Computed values

Ba1 Bi2 Mg2 (space group #164)
functional: hybrid DFT (HSE06)
calculated direct band gap: 1.12 eV
calculated band gap including spin-orbit coupling: 0.48 eV

Pd5 S1 (space group #87)
functional: DFT (r2SCAN)
G: 20 GPa
Young modulus: 58 GPa

LaB3C3 (space group Pm-3n)
functional: DFT (r2SCAN)
volumetric mass density: 5.81 g/cc
ΔE vs. competing phases: 306 meV atom⁻¹
cohesive energy per atom: 6.61 eV/atom

Dion–Jacobson CsBa2Ta3O10
functional: DFT (r2SCAN)
V/N: 15.6 Å^3/atom

Mo7 Se8 (space group #144)
functional: DFT (r2SCAN)
remark: the magnetic order is undecided
maximum magnetic moment on an individual atom: 1.65 μ_B
saturation magnetization: 0.07 T
abs(P(EF)): 68 %
energetic preference for ferromagnetism over the lowest-lying alternative ordering: 1 meV per magnetic atom

Ni1 Pd5 (space group #123)
functional: DFT (r2SCAN)
maximum magnetic moment on an individual atom: 1.11 μ_B
saturation magnetization: 0.36 T
abs(P(EF)): 67 %
energetic preference for ferromagnetism over the lowest-lying alternative ordering: 28 meV per magnetic atom

O14 P2 Sb3 Sc1 (space group #166)
functional: r2SCAN+rVV10
G: 70 GPa
Young modulus: 179 GPa

Bi1 O4 Y1 (space group #57)
functional: HSE06+D3
V/N: 12.6 Å^3/atom